Calculated properties

compound  space group  case  theory  remark  result
Co (cobalt)  Fm-3m  freestanding 0.52 nm thick membrane with (100) surface orientation, made, 3 ML thick  r2SCAN on rescaled PBEsol geometries  -  density of states at the Fermi level 0.735 states/(eV atom)
TaSi2  P6222  randomly placed Si vacancies, 5.8 per 100 lattice sites, or 9% of the Si sites  LDA on PBEsol geometries  -  density of states at the Fermi level 0.34 states/(eV atom)
Al (aluminum)  Fm-3m  N atoms dispersed at random in the lattice interstices, 2.9 defects per 100 lattice sites  r2SCAN on PBEsol geometries  -  density of states at the Fermi level 0.36 states/(eV atom)
WSi2  I4/mmm  randomly placed interstitial C atoms, 12.2 per 100 lattice sites  LDA on PBEsol geometries  the interstitials may not be on their most stable site; a cell changed shape, which a film might not allow  density of states at the Fermi level 0.23 states/(eV atom)
TaAs (tantalum arsenide)  I41md  freestanding 0.59 nm thick membrane with (001) surface orientation, made, asymmetric slab of 4 atomic layers, Ta-terminated top surface  r2SCAN meta-GGA  magnetic here, unlike the bulk, perhaps spuriously  density of states at the Fermi level 0.604 states/(eV atom)
Mo3Si (trimolybdenum silicide)  Pm-3n  freestanding NW (wire axis ∥ [100], D = 0.48 nm), modeled as a periodic Mo4Si2 cell of 6 atoms  RPBE on rescaled r2SCAN geometries  -  electronic DOS per atom at the Fermi energy (smearing applied, Fermi energy in the bandgap) 0.0166 states/(eV atom)
Au (gold)  Fm-3m  freestanding NW (wire axis ∥ [110], D = 1.04 nm), 14 atoms per unit cell  PBEsol on rescaled r2SCAN geometries  -  density of states at the Fermi level 0.423 states/(eV atom)
MoSi2 (molybdenum disilicide)  I4/mmm  freestanding NW (wire axis ∥ [100], D = 1.26 nm), modeled as a periodic Mo10Si20 cell of 30 atoms  r2SCAN meta-GGA  -  density of states at the Fermi level 0.334 states/(eV atom)
CoSi2 (cobalt disilicide)  Fm-3m  freestanding 1.24 nm thick membrane with (100) surface orientation, made, 9 atomic layers, Si-terminated on both sides, ordered H adlayer of 7.1 atoms/nm² on the top surface  r2SCAN meta-GGA  -  Fermi-level DOS normalized per conductor atom 0.365 states/(eV atom)
Cu (copper)  Fm-3m  freestanding 0.54 nm thick membrane with (100) surface orientation, made, 3 ML thick  RPBE on rescaled r2SCAN geometries  -  density of states at the Fermi level 0.364 states/(eV atom)
W2N (ditungsten nitride)  I41/amd  random substitution of nitrogen by hydrogen, c = 6.2/100 per lattice site, or 19% relative to N sites only  DFT (PBEsol)  -  density of states at the Fermi level 0.44 states/(eV atom)
Pd-Al compound PdAl  P213  disorder due to antisite defects, chemical long-range order 0.00 on a scale from 0 for random to 1 for ordered  r2SCAN on PBEsol geometries  the lattice partly rebuilt itself on relaxing; a cell changed shape, which a film might not allow  density of states at the Fermi level 0.28 states/(eV atom); ΔE per atom with respect to the ideal crystal 0.241 eV/atom